We ran r2SCAN meta-GGA on La2NbRh4As3 in P-4m2 and found that its interband part of Im ε(ω) at a photon energy of 0.5 eV is 39, its interband part of Im ε(ω) at a photon energy of 0.75 eV is 29, its interband part of Im ε(ω) at a photon energy of 1 eV is 19, its interband part of Im ε(ω) at a photon energy of 1.25 eV is 20, its interband part of Im ε(ω) at a photon energy of 1.5 eV is 16 and its interband part of Im ε(ω) at a photon energy of 2 eV is 17.
When WIr2Pt4 in C2/m is calculated with r2SCAN meta-GGA, the interband part of Im ε(ω) at a photon energy of 0.5 eV is 158, the interband part of Im ε(ω) at a photon energy of 0.75 eV is 100, the interband part of Im ε(ω) at a photon energy of 1 eV is 75, the interband part of Im ε(ω) at a photon energy of 1.25 eV is 56, the interband part of Im ε(ω) at a photon energy of 1.5 eV is 43 and the interband part of Im ε(ω) at a photon energy of 2 eV is 38.